compound  space group  method  lowest optical phonon at the zone centre (negative if imaginary) [cm⁻¹]
Sb2Hf2O7  Fd-3m  SevenNet-0 (machine-learned potential)  -233.6